Calculated properties

1. isolated Si atom adsorbed on the basal plane of single-layer 1T-HfSe2: r2SCAN+rVV10 (remark: may depend on the cell and k-mesh) d(ad–Se), shortest, most stable site 2.48 Å, perpendicular height over the clean surface's highest atom, in the most favorable site 1.21 Å, Bader charge at the most stable site 0.84 e, magnitude of the adatom's Hirshfeld magnetic moment (spin only) at the lowest-energy site 0.04 μ_B
2. a single Mn adatom on monolayer WSe2 under 1.5% of biaxial tension: r2SCAN+rVV10 d(ad–Se), shortest, most stable site 2.63 Å, perpendicular height over the clean surface's highest atom, in the most favorable site 1.72 Å, Bader charge at the most stable site 0.63 e, magnitude of the adatom's Hirshfeld magnetic moment (spin only) at the lowest-energy site 5.24 μ_B